Calculated properties

ordered CuBr0.5Cl0.5 (P-4m2, #115); LDA; incompressibility 67 GPa
ordered AlP0.5As0.5 (P-4m2, #115), point defect N_P, 1 in 8; HSE06@PBE; computed max. energy gap near EF 1.742 eV; computed ε(lowest unoccupied) − ε(highest occupied) 1.742 eV
1T-hafnium disulfide; PBE+D3(BJ); a 3.606 Å; c-axis lattice parameter 5.768 Å; calculated density 6.204 g/cm³; average nearest-neighbor distance 2.541 Å; average distance from S to its 3 nearest neighbors 2.541 Å [experiment: a = 3.625, c = 5.846 Å (CdI2 type), density = 6.03 g/cm³ (hexagonal, theoretical density)]
niobium phosphide (NbP) (I41md, #109), point defect V_P×, 36-atom cell, P-rich; PBEsol; defect formation enthalpy ΔHf 4.33 eV
lanthanum yttrium oxide (LaYO3) (P3m1, #156), (11-20) facet, 3.8 Å film; PBE; computed Eg 2.85 eV
MoSeTe (P-6m2, #187), point defect Se_Mo× (next to 6 Se), 24-atom cell; HSE06 (remark: doubtful); total magnetic moment per cell 0.003 μ_B
Zr3SiO8 (Cmmm, #65), point defect V_O× (next to 3 Zr), 24-atom cell, from the pure elements; SevenNet-0 (machine-learned potential); defect formation enthalpy ΔHf 5.56 eV
NbTa2Si6 (C222, #21), point defect Al_Si (next to 3 Nb, 9 Si and 2 Ta), 16.7% Al; PBE; density of electronic states g(E) within roughly 0.4 eV on either side of the Fermi level 0.261 states/eV per atom
rock-salt lanthanum antimonide (Fm-3m, #225), (001) facet, 9.8 Å film; rev-vdW-DF2 (remark: doubtful); density of electronic states g(E) within roughly 0.2 eV on either side of the Fermi level 0.117 states/eV per atom
CsCl-type MnNi, point defect Ag_Ni, 1 in 16; PBEsol; substitution energy 1.29 eV
CdPbSSe (R3m, #160), (11-20) facet, 8.3 Å film; r2SCAN+rVV10; surface energy σ 0.41 J m-2
CoIrYSi2 (I-4m2, #119), (100) facet, 7.9 Å film; PBE; density of electronic states g(E) within roughly 0.2 eV on either side of the Fermi level 0.687 states/eV per atom